Q: What does harmonic transition-state theory on r2SCAN+rVV10//rev-vdW-DF2 give for the reaction H2* → 2 H* on Ru(0001) precovered with 1.3 dmbd per nm² (1.59 nm² cell, dmbd: 2,3-dimethylbutadiene) (remark: the same calculation in rev-vdW-DF2 missed its lab check on clean surfaces' barriers)?
A: The log10 of the forward rate coefficient in s⁻¹ at 200 °C is 13.0, the log10 of the forward rate coefficient in s⁻¹ at 300 °C is 13.1, the log10 of the forward rate coefficient in s⁻¹ at 400 °C is 13.1, the log10 of the backward rate constant in site⁻¹ s⁻¹ at 300 °C and unit coverages is 7.3 and the common logarithm of the reaction probability per surface collision from the gas phase at 300 °C, layer blocking not included is 0.0.

Task: estimate the rev-vdW-DF2//r2SCAN+rVV10 result for the reaction O-SiH2I* + H2O + H2O → O-SiH2(OH)* + HI + H2O (co-reactant's ligand exchange; following O-H* + SiH2I2 → O-SiH2I* + HI; the grafted Si is bonded to one O of the surface) on α-cristobalite SiO2(101) with 4.9 single silanols per nm² (1.63 nm² cell) (remark: r2SCAN+rVV10 missed its lab check on barriers; a higher saddle may lie on the way).
Answer: transition-state energy relative to an intermediate 0.59 eV, ΔE‡ measured from the infinitely separated reactants -0.56 eV, E_a,rev (from an intermediate) 0.81 eV and maximum uphill energy along the full pathway through desorption, from any state to any later one 1.30 eV

Task: estimate the r2SCAN with HSE06 band edges result for a Cu(Hf) center in ordered Hf0.5Zr0.5O2 (space group P-1) (ordered alloy) (remark: the carriers may be the host's own; a charge may not be stable; this method missed its lab check).
Answer: max. stable charge state q 3 e

Q: What does optB86b-vdW give for parallel-stacked bilayer MoSe2 in AbA BcB registry (biaxial strain of -4%, stacking sequence read from the bottom up, capital letters denote anions) (remark: not checked against measurements)?
A: The electrostatic potential step Δφ across the slab (vacuum above minus below) is -35.9 mV, the interlayer shear mode frequency in the rigid-layer approximation is 16.3 cm⁻¹, the layer-breathing mode (LBM) frequency for rigid layers is 28.4 cm⁻¹, the valence-band splitting Δ_v(K) between the two highest bands is 39 meV and the V_top − V_bottom (mean electrostatic potential at each layer's atoms) is -32.9 mV.

Q: What does HSE06 ΔSCF on r2SCAN+rVV10 geometries give for a C atom (bonded to 3 H and Al; one of 2 alike) of intact adsorbed AlMe2Cl on hydroxylated α-Al2O3(0001) (15.3 bridging OH/nm²) (at a coverage of 0.73/nm²) (remark: its lab check passed, but had no case like this)?
A: The E_B(C 1s) (adsorbate-free surface E_vac = 0, calibrated to one experimental line) is 287.38 eV.

Q: What does r2SCAN+rVV10 give for an O atom (bonded to 2 Si of the surface) of reacted N2O (split into N2 (with no bond to the surface) and O (on Si)) on Si(111), with one H on each top Si atom (coverage 0.87 per nm²) (remark: other products may be lower)?
A: The shortest O–Si bond length to the surface is 1.63 Å, the length of the longest bond from oxygen to surface silicon is 1.65 Å and the z coordinate relative to the highest non-hydrogen atom of the slab without adsorbate is 0.4 Å.

Task: estimate the DFT-r2SCAN result for an extra Ru atom in amorphous ZrO2 (charge +4, mean over cells' lowest sites) (remark: this method missed its lab check; a learned potential made the glass).
Answer: shortest interatomic distance from Ru 1.88 Å

Task: estimate the r2SCAN+rVV10 result for monoclinic (P21/c) HfO2 with Y on 6.25% of the cation sites and Nb on 6.25% of the cation sites (clamped to the polar phase's (001) plane at -2% biaxial strain, in its own lowest orientation, one quasi-random Hf28Y2Nb2O64 cell).
Answer: effective number of nearest neighbors of O 3.4 and average bond length of O 2.107 Å